Task: estimate the RPBE//rev-vdW-DF2 result for CHNH₂* → CHNH* + H* on the Mo/N-terminated β-Mo₂N(001) surface (remark: not checked against measurements).
Answer: reaction energy relative to isolated adsorbed species, without coadsorbate interactions -0.48 eV

Task: estimate the r2SCAN meta-GGA result for Ru in the symmetric tilt Σ3(112)/[1-10] GB of fcc Rh (substitutional at a Rh site 0.5 Å from the GB plane, one solute per 0.71 nm²) (remark: this method missed its lab check).
Answer: segregation energy from substitutional solution in bulk rhodium (negative when the solute is bound) 0.07 eV